PET-OMAD-S+D3(BJ) (machine-learned potential) predicts that ordered Cd₀.₆Zn₀.₄S₀.₂Te₀.₈ in #160 has a G_VRH of 15.71 GPa, an E_Hill of 42.74 GPa, a C11 of 75.26 GPa, a C12 of 37.90 GPa, a C13 of 36.65 GPa and a C33 of 86.09 GPa.
PET-OMAD-S (machine-learned potential) gives BeCd₂Se₄Zn in #160 a G_VRH of 20.70 GPa, an E_Hill of 55.43 GPa, a C11 of 82.54 GPa, a C12 of 39.95 GPa, a C13 of 40.26 GPa and a C33 of 116.8 GPa.
CAM-B3LYP gives PbSSeSn in #160 (at 1.5 GPa) a cell volume per atom of 28 A^3/atom.
BEEF-vdW predicts that CuGaSn in Fmmm has a density of states within about 0.2 eV of the Fermi energy of 0.396 states/eV per atom.